Computed values

- glassy InGaZnO4, O atom (neighbours Ga at 1.90 Å (which has 5 O), Ga at 1.91 Å (5 O), In at 2.16 Å (6 O), In at 2.26 Å (6 O)), melt-quench model no. 8, without defects, 1 eV smearing, energy calibration from the experimental ZnO peak position: LAK with a full core hole on r²SCAN geometries (remark: not checked against measurements; a learned potential made the glass) O K-edge σ_abs at peak 1 of 2 1.06 Mb, absolute height of the 2nd of 2 peaks in the oxygen K-edge absorption spectrum 0.94 Mb